Calculated properties

Formula; Symmetry; Case; Theory; Result
(11-20) Co2NiAl surface; R3m; 5.1 Å film; PBEsol; "average nearest-neighbour interatomic distance 2.354 Å; slab thickness between the outermost nuclei 4.363 Å; smallest interatomic separation 2.309 Å"
Ti2Mo2Rh; I4/mmm; (110) surface, 4.4 Å film; r²SCAN; "average nearest-neighbour interatomic distance 2.497 Å; slab thickness between the outermost nuclei 2.125 Å; smallest interatomic separation 2.461 Å"
Zr2TiS3Se3; Cm; atomically thin sheet, 1 layer; HSE06+D3; "average nearest-neighbour interatomic distance 2.519 Å; z_max − z_min of the atomic positions 3.241 Å; lattice parameter along the a axis 3.640 Å; lattice constant b 18.88 Å"
BaCa2Mg2In2; R-3m; (11-20) surface, 12.7 Å film; r²SCAN; "average nearest-neighbour interatomic distance 3.126 Å; slab thickness between the outermost nuclei 10.68 Å; smallest interatomic separation 2.849 Å"